DFT results

In experiments on GeBi2Te4 (R-3m), a = 4.324, c = 41.38 Å (hexagonal) and the density is 7.512 g/cm³ (trigonal, X-ray density). Calculations on GeBi2Te4 (R-3m) with rev-vdW-DF2 yield a unit-cell parameter a of 4.362 angstrom, a cell parameter along the c axis of 41.41 angstrom, a D_calc of 7.306 g/cc, an avg. NN distance r_NN of 3.050 angstrom and a mean interlayer spacing ⟨d⟩ of 13.80 angstrom.

With PBE+D3(BJ), we obtain for a neutral vacant selenium site in ordered InTe0.25Se0.25S0.5 (P3m1) (32-atom cell, chemical potentials of the pure elements) a defect formation enthalpy ΔH_f of 2.31 eV.